Simulation summary

DFT (PBEsol) predicts that monoclinic Sc2InAlGa2N6 (space group Pm) has a static dielectric constant of 50.7.
TASK predicts that CaMgSe$_{2}$ (space group P4/mmm) has a harmonic mean of the directional hole effective masses of 0.463 m₀.
PET-OMat-S (machine-learned potential) gives Nb$_{2}$Mo$_{4}$RhPt (space group Pmmm) a formation enthalpy of -0.15 eV atom⁻¹.
hybrid DFT (HSE06) predicts that TiPtNi$_{2}$ (space group Cmcm) (remark: doubtful: it includes the strain energy of another functional's geometry) has a formation enthalpy of -0.66 eV atom⁻¹.
DFT (PBEsol) predicts that Sc3Ru2Ir (space group P4/mmm) (on the lattice of Sc3Ru2Ni) (remark: doubtful) has a Drude plasma energy ħω_p averaged over directions of 6.502 eV and an in-plane Drude plasma frequency of 6.465 eV.
DFT (PBEsol) predicts that LaYGe$_{2}$ (space group Amm2) has a lowest zone-center optical phonon frequency (negative if imaginary) of 105.4 cm⁻¹, an electron-phonon coupling parameter of 0.368 and a mean free path l$_{e}$ of conduction electrons at 300 K of 4.548 nm.
PET-OMAD-S (machine-learned potential) gives Si$_{4}$GeSn$_{3}$ (space group Pmm2) (under an applied pressure of 2 GPa) a lowest zone-center optical phonon frequency (negative if imaginary) of 50.23 cm⁻¹.
OFR2 gives ZrHfS$_{3}$Te (space group P3m1) ((0001)-plane biaxial strain: +1%) a density of states N(E) averaged over approximately E$_{F}$ ± 0.2 eV of 0.218 states/eV per atom.